Calculated properties

Q: What does r2SCAN meta-GGA give for FeNiRh4Ga2 [P4/mmm]?
A: The minimum Fe–Rh interatomic distance is 2.57 Å, the minimum Rh–Ga interatomic distance is 2.57 Å and the minimum Ni–Rh interatomic distance is 2.58 Å.

Task: estimate the r2SCAN meta-GGA result for AuNi4Tb [F-43m].
Answer: smallest nickel–nickel separation d_min 2.43 Å, minimum Ni–Au interatomic distance 2.87 Å and minimum Tb–Ni interatomic distance 2.87 Å

Q: What does r2SCAN meta-GGA give for GdLaO2Te [I4mm]?
A: The minimum Gd–O interatomic distance is 2.29 Å, the minimum La–O interatomic distance is 2.37 Å and the minimum Gd–Te interatomic distance is 3.51 Å.

Q: What does r2SCAN meta-GGA give for I6O18PdRb2 [R-3]?
A: The minimum I–O interatomic distance is 1.80 Å, the minimum Pd–O interatomic distance is 1.99 Å and the minimum Rb–O interatomic distance is 2.90 Å.